Simulation summary

dried amorphous SiO2, with strained, exposed Si and 1.4 free OH per nm², N atom (bonded to N and C, and to Si of the surface) of intact adsorbed benzotriazole, coverage 0.69 per nm² | r2SCAN ΔSCF on r2SCAN+rVV10 geometries (remark: not checked against measurements; one small patch, and a learned potential made the glass; the surface is metastable, as it has a lower form) | core-level N 1s binding-energy shift (relative to N bonded to N and C in gaseous benzotriazole) 2.38 eV | initial-state part of the N 1s shift (relative to N bonded to N and C in gaseous benzotriazole) 3.32 eV | final-state (screening) part of the N 1s shift (relative to N bonded to N and C in gaseous benzotriazole) -0.94 eV
bare Ru(0001), N atom (in C2H6N; bonded to 2 C, and to 2 Ru of the surface; one of 2 alike) of the adsorbed product of the step Ti(NMe2)3* → Ti(NMe2)2* + NMe2* (earlier: Ti(NMe2)4 dissociates at its bond to NMe2), coverage 0.99 per nm² | PBEsol ΔSCF on r2SCAN+rVV10 geometries (remark: not checked against measurements; the product may have lower forms) | N 1s BE shift vs. N bonded to 2 C and Ti in Ti(NMe2)4(g) (adsorbate-free surface WF added) 0.90 eV
sinoite (Si2N2O), vacancy–Al defect pair (V_O–Al_Si), charge -1, atom: N with 2 Si at 1.69 Å and 1 Al at 1.85 Å, 1.9 Å from the defect | HSE06 ΔSCF on r2SCAN geometries (remark: such values missed their lab check) | binding-energy shift of the N 1s photoemission peak from its position in the defect-free material -1.58 eV
alpha-GaN, vacancy–B defect pair (V_N–B_Ga), charge +1, atom: N with 1 B at 1.53 Å and 3 Ga at 2.03 to 2.04 Å, 1.5 Å from the defect | HSE06 ΔSCF on r2SCAN geometries (remark: such values missed their lab check) | binding-energy shift of the N 1s photoemission peak from its position in the defect-free material 0.92 eV
α-Al2O3 in R-3c, Cl on O's site next to N on O's site, charge +2, atom: N with 1 Cl at 1.80 Å and 4 Al at 1.98 to 2.23 Å, part of the defect | r2SCAN ΔSCF (remark: such values missed their lab check; less sure, as charge may have moved towards the hole) | N 1s XPS chemical shift vs. N on the O site (q = -1) 5.35 eV | final-state contribution to the N 1s core-level shift relative to N on the O site in charge state -1 -0.74 eV
bare amorphous InGaZnO4 substrate, N atom (in C6H15InN; bonded to 3 C and In) of reacted (3-dimethylaminopropyl)dimethylindium (split into C6H15InN (on O) and CH3 (on In)), at a coverage of 0.86/nm² | r2SCAN ΔSCF on r2SCAN+rVV10 geometries (remark: not checked against measurements; one small patch, and a learned potential made the glass; other products may be lower) | core-level N 1s binding-energy shift (relative to N bonded to 3 C and In in gaseous InMe2(dmp)) 0.28 eV | initial-state part of the N 1s shift (relative to N bonded to 3 C and In in gaseous InMe2(dmp)) 1.31 eV | final-state (screening) part of the N 1s shift (relative to N bonded to 3 C and In in gaseous InMe2(dmp)) -1.03 eV
β-Si3N4 in P6_3/m, vacancy–Ge defect pair (V_N–Ge_Si), charge -3, on the N site with 3 Si at 1.73 to 1.74 Å, atom: N with 2 Si at 1.66 Å and 1 Ge at 2.24 Å, 1.9 Å from the defect | PBEsol ΔSCF on r2SCAN geometries (remark: such values missed their lab check) | N 1s XPS chemical shift vs. the equivalent site in the defect-free crystal -3.20 eV | N 1s core-level binding energy shift relative to the average over N sites in the perfect crystal -3.10 eV
polar-oriented GaN with SiO2 overlayers, N atom (bonded to 1 H at 1.01 Å and 3 Ga at 1.95 to 1.96 Å; bonded to the added H; 3.5 Å into the GaN from the interface at the N face (000-1) of GaN) at interstitial H (charge +1; 2.5 Å into the GaN from the interface at the N face (000-1) of GaN) in a stack | PBEsol ΔSCF on HSE06 geometries (remark: atoms' shifts narrowly missed their lab check; one small model of the interface) | XPS binding-energy shift of N 1s from the same atom's defect-free value 1.05 eV | contribution of initial-state effects to the nitrogen 1s XPS shift compared with the same atom without the defect 0.59 eV | ΔE_B^final(N 1s), screening term only, vs. the same atom without the defect 0.46 eV
wurtzite AlN, vacancy–B defect pair (V_N–B_Al), charge -1, atom: N with 1 B at 1.55 Å and 3 Al at 1.90 to 1.94 Å, 1.5 Å from the defect | PBEsol ΔSCF on r2SCAN geometries (remark: such values missed their lab check) | binding-energy shift of the N 1s photoemission peak from its position in the defect-free material 0.01 eV
unpassivated silicon (100) in the p(2×2) tilted-dimer structure, N atom (in NH2; bonded to 2 H, and to Si of the surface; one of 2 alike) of reacted N2H4 (split into 2 × NH2 (on Si)), at a coverage of 0.85/nm² | PBEsol ΔSCF on r2SCAN+rVV10 geometries (remark: not checked against measurements; other products may be lower) | N 1s XPS chemical shift referenced to the N atom bonded to N and 2 H in the free N2H4 molecule -2.78 eV
bare W(110), N atom (bonded to 2 C and Hf, and to W of the surface; one of 3 alike) of intact adsorbed HfCp(NMe2)3, coverage 0.88 per nm² | PBEsol ΔSCF on r2SCAN+rVV10 geometries (remark: not checked against measurements) | ΔBE(N 1s) vs. N bonded to 2 C and Hf in HfCp(NMe2)3(g) (adsorbate-free surface work function added) 1.06 eV
HfO2(-111) (monoclinic, hydroxylated, 2.3 terminal OH nm⁻² + 2.3 bridging OH nm⁻²), N atom (in C9H24HfN3O3; bonded to 2 C and Hf) of the adsorbed product of the step O-Hf(NEtMe)3* + O3 → O-Hf(NEtMe)2(NMeCHMe-OOOH)* (earlier: Hf(NEtMe)4 binds at O-H and loses NEtMe as HNEtMe), at a coverage of 0.76/nm² | HSE06 ΔSCF on r2SCAN+rVV10 geometries (remark: not checked against measurements; the product may have lower forms) | nitrogen 1s core-level shift (CLS) from the N site with 2 C and one Hf as nearest neighbours in an isolated Hf(NEtMe)4 molecule -0.09 eV
bare CoSi2(111), ending in a Si-Co-Si trilayer, N atom (bonded to 2 C and Hf, and to Si of the surface; one of 3 alike) of intact adsorbed Hf(NMe2)4, coverage 0.91 per nm² | r2SCAN ΔSCF on r2SCAN+rVV10 geometries (remark: not checked against measurements) | N 1s core-electron binding energy shift (ΔCEBE) from N attached to 2 C and one Hf in an isolated Hf(NMe2)4 molecule after adding the work function of the surface without adsorbate 1.28 eV | N 1s XPS binding energy shift due to initial-state effects, relative to N attached to 2 C and Hf in TDMAH vapor, with the surface's pre-adsorption work function added 3.43 eV | final-state (screening) part of the N 1s shift (relative to N bonded to 2 C and Hf in gaseous Hf(NMe2)4, after adding the adsorbate-free surface's work function) -2.15 eV
pseudomorphic Al0.25Ga0.75N on GaN(0001), N atom (bonded to 1 H at 1.00 Å, 1 Al at 1.91 Å and 2 Ga at 1.97 Å; bonded to the added H; 3.9 Å into the Al0.25Ga0.75N from the interface at the N face (000-1) of GaN) at interstitial H (charge +1; 4.9 Å into the Al0.25Ga0.75N from the interface at the N face (000-1) of GaN) in a stack | r2SCAN ΔSCF on HSE06 geometries (remark: atoms' shifts narrowly missed their lab check; one small model of the interface; the alloy is an ordered stand-in) | XPS binding-energy shift of N 1s from the same atom's defect-free value 1.30 eV
h-BN, Mg substituting for B (Mg_B), at the measured lattice, charge -1, atom: N with 3 B at 1.47 Å and 1 Mg at 2.23 Å, 2.2 Å from the defect | r2SCAN ΔSCF (remark: such values missed their lab check) | binding-energy shift of the N 1s photoemission peak from its position in the defect-free material 0.32 eV | initial-state component of the nitrogen 1s XPS chemical shift, referenced to the defect-free host 0.38 eV | screening contribution to the N 1s binding-energy shift with respect to the pristine crystal -0.06 eV
monoclinic ZrO2 in P21/c, interstitial N, charge +1, atom: N with 2 O at 1.46 to 1.51 Å and 2 Zr at 2.16 to 2.47 Å, part of the defect | r2SCAN ΔSCF (remark: such values missed their lab check) | N 1s XPS chemical shift vs. N on the O site (q = -1) 5.39 eV | initial-state N 1s binding-energy shift with respect to the N_O defect with charge -1 4.72 eV | final-state contribution to the N 1s core-level shift relative to N on the O site in charge state -1 0.67 eV